With PBEsol, we obtain for HfO2: monoclinic HfO2 with 2 F and 1 N added, and 2 O removed, in charge state −1, structure 3e4e06 an E_rel (start = 0) of -1.05 eV.